First-principles data

- free-standing (011) slab of polar orthorhombic (Pca21) HfO2 with 8 cation layers, polar axis c, with 5 H2O taken up on each face per 37 Å² cell: r2SCAN+rVV10 (remark: not checked against measurements; some molecules are loosely bound and turn easily; sensitive to the arrangement of H; the k-mesh can miss a band edge) electron affinity from the bulk CBM at the positive polar surface 0.00 eV, EA (bulk band edge, negative polar face) 2.50 eV
- free-standing Hf0.5Zr0.5O2 slab (parent phase: monoclinic P21/c, orientation: (-111), cation layers: 5), Hf and Zr in alternate planes, with 2 × (O replaced by NH) on each face per 44 Å² cell: one-shot HSE06 on r2SCAN+rVV10 orbitals and geometries (remark: not checked against measurements; sensitive to the arrangement of H; the k-mesh can miss a band edge) electron affinity E_vac − E_C (bulk E_C, avg. of both faces) 1.38 eV
- T-phase (P42/nmc) ZrO2 (001) film with 6 layers of metal ions and vacuum on both sides, indexed on a 3.6 × 3.6 × 5.2 Å cell, at +3% biaxial strain, bare, held to its symmetry: one-shot HSE06 on r2SCAN+rVV10 orbitals and geometries (remark: not checked against measurements; keeps its phase only while its symmetry is held; the k-mesh can miss a band edge) electron affinity E_vac − E_C (bulk E_C, avg. of both faces) 3.23 eV
- substrate-free SnO2 film (tetragonal rutile, P42/mnm) with (100) orientation and 6 layers of cations, at -2% biaxial strain, bare: one-shot HSE06 on r2SCAN+rVV10 orbitals and geometries (remark: not checked against measurements; a one-shot gap may be too wide; the k-mesh can miss a band edge) electron affinity E_vac − E_C (bulk E_C, avg. of both faces) 6.24 eV
- unsupported orthorhombic TiO2(100) film (α-PbO2 type, Pbcn, 6 cation layers), indexed on a 4.5 × 5.5 × 4.9 Å cell, bare: r2SCAN+rVV10 (remark: not checked against measurements; the k-mesh can miss a band edge) electron affinity E_vac − E_C (bulk E_C, avg. of both faces) 5.12 eV